Compound, Symmetry, Functional, Result, measured
Rb3UTe4, P2/c, r2SCAN+rVV10, electron density of states mass 8.3 m_e; effective density of conduction states at 300 K 6e+20 per cm³; distance to the next conduction band of its spin 0.00 eV; hole mass 10 m_e; hole density of states mass 8.4 m_e; effective density of valence states at 300 K 6.1e+20 per cm³, -
TlC3H2S, #2, r²SCAN, electron density of states mass 1.4 m_e; effective density of conduction states at 300 K 4.4e+19 per cm³; distance to the next conduction band 0.02 eV; hole mass 1.5 m_e; hole density of states mass 3.7 m_e; effective density of valence states at 300 K 1.8e+20 per cm³, -
Fr2KPbF6, Fm-3m, r²SCAN, electron density of states mass 3.6 m_e; effective density of conduction states at 300 K 1.7e+20 per cm³; distance to the next conduction band of its spin 4.43 eV; hole mass 17 m_e; hole density of states mass 15 m_e; effective density of valence states at 300 K 1.5e+21 per cm³, -
Rb2PbNiCl6, #225, r2SCAN+U+rVV10, electron density of states mass 9.4 m_e; effective density of conduction states at 300 K 7.2e+20 per cm³; distance to the next conduction band of its spin 0.00 eV; hole mass 0.84 m_e; hole density of states mass 1.7 m_e; effective density of valence states at 300 K 5.5e+19 per cm³, -
AcPaS4, P4/mmm, r2SCAN+rVV10, electron density of states mass 2.4 m_e; effective density of conduction states at 300 K 9.5e+19 per cm³; distance to the next conduction band 0.24 eV; hole mass 0.56 m_e; hole density of states mass 0.67 m_e; effective density of valence states at 300 K 1.4e+19 per cm³, -
Li3PuS3, #148, r²SCAN, electron density of states mass 8.2 m_e; effective density of conduction states at 300 K 5.9e+20 per cm³; distance to the next conduction band of its spin 0.00 eV; distance to the conduction bottom of the other spin 1.51 eV; hole mass 19 m_e; hole density of states mass 11 m_e, -
zinc tin antimonide, #122, r2SCAN+rVV10, electron density of states mass 0.023 m_e; effective density of conduction states at 300 K 8.6e+16 per cm³; distance to the next conduction band 0.54 eV; hole mass 0.27 m_e; hole density of states mass 0.86 m_e; effective density of valence states at 300 K 2e+19 per cm³, hole mass = 0.031 m_e (valence band A)
BaPdMoO6, P312, r²SCAN, electron density of states mass 7.7 m_e; effective density of conduction states at 300 K 5.4e+20 per cm³; distance to the next conduction band 0.34 eV; hole mass 1.6 m_e; hole density of states mass 2.6 m_e; effective density of valence states at 300 K 1e+20 per cm³, -
WMoTe3Se, #187, r2SCAN+rVV10, electron density of states mass 0.94 m_e; effective density of conduction states at 300 K 2.3e+19 per cm³; distance to the next conduction band 0.71 eV; hole mass 0.85 m_e; hole density of states mass 1.3 m_e; effective density of valence states at 300 K 3.8e+19 per cm³, -
Rb3NaTh3S8, #166, r2SCAN+rVV10, electron density of states mass 3.5 m_e; effective density of conduction states at 300 K 1.7e+20 per cm³; distance to the next conduction band 0.00 eV; hole mass 5.3 m_e; hole density of states mass 7.6 m_e; effective density of valence states at 300 K 5.3e+20 per cm³, -
CsCuS6, P-1, r2SCAN+rVV10, electron density of states mass 1.3 m_e; effective density of conduction states at 300 K 3.5e+19 per cm³; distance to the next conduction band 0.09 eV; hole mass 1.9 m_e; hole density of states mass 1.8 m_e; effective density of valence states at 300 K 5.9e+19 per cm³, -
AcH2At, P-3m1, r2SCAN+rVV10, electron density of states mass 1.2 m_e; effective density of conduction states at 300 K 3.2e+19 per cm³; distance to the next conduction band 1.48 eV; hole mass 1.3 m_e; hole density of states mass 3.0 m_e; effective density of valence states at 300 K 1.3e+20 per cm³, -